Simulation summary

optB88-vdW predicts that Co2Fe3 (space group C2/m) (-1.2% biaxial strain in the (001) plane) has a N(E) within ~0.2 eV of EF of 0.850 states/eV per atom, a DOS spin polarization near EF of -58.92 % and a max. atomic spin moment ms of 2.531 μB.